DFT results

r2SCAN+rVV10 predicts that the etch step *NH2 + *NH → *N + NH3(g) (NH3 forming from NH2 and a neighbouring NH; once the site has reacted with 3 HF) on bare (0001) surface of β-Si3N4 (1.50 nm² cell) (remark: the surface is metastable, as it has a lower form) has a nitrogen-hydrogen distance in the transition-state geometry, for the bond that forms of 1.37 Å, a N-H separation at the saddle point (bond broken in the reaction) of 1.33 Å, a N-Si interatomic distance at the saddle point, shorter of two bonds the reaction breaks of 1.77 Å, a N-Si distance at the transition state, a bond that the reaction breaks, longer of two of 3.23 Å and a lower bound on the imaginary frequency of the transition state of 1482 cm⁻¹.
r2SCAN+rVV10 gives the reaction SiMe3(NHSiMe3) → hmds* + H* (by N-H scission; SiMe3(NHSiMe3) = hexamethyldisilazane) on clean W(110) (1.13 nm² cell) a dTS(N–H) of the bond cleaved in the reaction of 1.42 Å and a lower bound on the imaginary frequency of the transition state of 1381 cm⁻¹.
r2SCAN+rVV10 gives the etch step (*Si)2(*SiH)SiH + NF2(g) → (*Si)2(*SiH)Si• + NHF2(g) (NF2• taking H) on (2×1)-reconstructed Si(100) surface with each dimer atom capped by a single H (1.18 nm² cell) a N-H distance at the transition state (a bond that the reaction forms) of 1.37 Å, a scissile Si–H bond length in the transition structure of 1.69 Å and a lower bound on the imaginary frequency of the transition state of 1306 cm⁻¹.
r2SCAN+rVV10 gives the reaction aniline → NHPh* + H* (by N-H scission) on H-terminated Co(0001) with one H atom in every fcc hollow (0.84 nm² cell) a dTS(N–H) of the bond cleaved in the reaction of 1.60 Å, a lower bound on the imaginary frequency of the transition state of 732 cm⁻¹ and a zero-point energy correction to the transition-state energy relative to the separated reactants of -0.18 eV.
r2SCAN+rVV10 predicts that the etch step *NH + HCl(g) → Cl (on 1 Ti) + *NH-H (HCl splitting its H-Cl bond; once the site has reacted with 1 HCl) on clean TiN(100) surface (1.16 nm² cell) has a nitrogen-hydrogen distance in the transition-state geometry, for the bond that forms of 1.51 Å, a Cl-H separation at the saddle point (bond broken in the reaction) of 1.45 Å and a lower bound on the imaginary frequency of the transition state of 463 cm⁻¹.
r2SCAN+rVV10 predicts that the etch step *NH + HCl(g) → Cl (on 1 Al) + *NH-H (HCl splitting its H-Cl bond; once the site has reacted with 1 HCl) on pristine AlN(10-10) (0.93 nm² cell) has a N-H distance at the transition state (a bond that the reaction forms) of 1.68 Å, a scissile Cl–H bond length in the transition structure of 1.39 Å and a lower bound on the imaginary frequency of the transition state of 203 cm⁻¹.
r2SCAN+rVV10 gives the etch step (*Ge)2(*SiH)GeH + NF2(g) → (*Ge)2(*SiH)Ge• + NHF2(g) (NF2• taking H) on H-terminated Si0.5Ge0.5(100)-(2×1) with one H per dimer atom (1.22 nm² cell) (remark: one random arrangement of the alloy) a N-H distance at the transition state (a bond that the reaction forms) of 1.47 Å, a scissile Ge–H bond length in the transition structure of 1.68 Å and a lower bound on the imaginary frequency of the transition state of 1005 cm⁻¹.
r2SCAN+rVV10 predicts that the reaction aniline → NHPh* + H* (by N-H scission) on bare NiAl(110) (0.92 nm² cell) has a dTS(N–H) of the bond cleaved in the reaction of 1.52 Å, a lower bound on the imaginary frequency of the transition state of 840 cm⁻¹ and a zero-point energy correction to the transition-state energy relative to the separated reactants of -0.18 eV.
r2SCAN+rVV10 predicts that the reaction O-SiH3* + NH2 → O-SiH2* + NH3 (hydrogen abstraction by a radical; following O-H* + SiH3(NiPr2) → O-SiH3* + HNiPr2; the grafted Si is bonded to one O of the surface) on α-cristobalite SiO2(101) slab with 4.9 single Si–OH groups per square nanometer of surface (1.63 nm² cell) has a saddle-point distance R(N···H) of the bond formed in the reaction of 1.58 Å, a TS bond length of the scissile Si-H bond of 1.57 Å and a lower bound on the imaginary frequency of the transition state of 407 cm⁻¹.
r2SCAN+rVV10 gives the reaction aniline → NHPh* + H* (by N-H scission) on clean Ru(10-10) (0.92 nm² cell) (remark: r2SCAN+rVV10's magnetism here may be an artefact) a dTS(N–H) of the bond cleaved in the reaction of 1.41 Å and a lower bound on the imaginary frequency of the transition state of 1327 cm⁻¹.